single N atom inserted into amorphous W64B20N16, averaged over cells by r2SCAN on a learned potential's geometries (remark: exchange with the host's own atoms wasn't searched, and may be easier; a learned potential made the glass) → mean hop length along the easiest endless path 1.3 Å